Fe2MnTi3 (P4/mmm, #123), at 8 GPa | WC | net spin moment 0.1 μ_B/atom
ilmenite-type O3SnZn, (0001) biaxial strain, ε = -1.5% | DFT-PBEsol | total (electronic + ionic) dielectric constant 14
AgIr7 (P4/mmm, #123), (110) biaxial strain, ε = -0.5% | DFT-r2SCAN | strain perpendicular to the (110) plane 0.402 %
Ca4As2BrI (R-3m) | mBEEF | volume per atom 31 A^3/atom
HfMg2Zn3 (P4/mmm, #123) | DFT-r2SCAN | cell length a 3.159 Å | c-axis lattice parameter 10.40 Å | density ρ 6.773 g/cm³ | average nearest-neighbour interatomic distance 2.819 Å
Cu2CrAlO4 (C2/m) | mBEEF | net spin moment 0.0 μ_B/atom
HfMgN2 (R-3m, #166), under uniaxial strain of -1.5% in the [0001] direction, other dimensions fixed | OFR2 | E_strain 3.128 meV atom⁻¹ | uniaxial stress (tension positive) -5.849 GPa
Ti2Pt2PbSi (P-4m2) | DFT-PBEsol | reciprocal of the direction-averaged inverse hole effective mass 0.651 m₀ | G_VRH 59.71 GPa | Young's modulus E in the Hill approximation 159.0 GPa | C11 246.8 GPa | C12 98.77 GPa
CrRbS2 (R3m, #160), (10-10) biaxial strain, ε = -1% | PBEsol0 (remark: doubtful: the step to a band edge, which was taken from another method's bands, may not hold here) | computed band gap 3.1 eV
L12 Ni3Sn (Pm-3m), +3% biaxial strain in the (001) plane | revTPSS | density of electronic states g(E) within roughly 0.2 eV on either side of the Fermi level 0.633 states/eV per atom | average Fermi velocity 1.660 10⁵ m/s | E_strain 16.44 meV atom⁻¹ | average in-plane stress (tensile positive) 6.750 GPa
white tin (Sn) | DFT-PBEsol | density of electronic states g(E) within roughly 0.2 eV on either side of the Fermi level 0.468 states/eV per atom | average Fermi velocity 12.80 10⁵ m/s | Drude ħω_p (rms average over x, y and z) 9.114 eV | free-carrier plasma energy in the ab plane 9.384 eV | bare c-axis plasma frequency ωp,c 8.548 eV | direction-averaged ρλ 8.373 10⁻¹⁶ Ω m²
MgO2S2Zn3 (Pmm2, #25) | DFT-HSE06 (remark: doubtful: the cell and its end members may not have kept one structure) | energy of mixing ΔE_mix (reference states: Mg2OS and Zn2OS, both in space group Pmmn) -40.02 meV atom⁻¹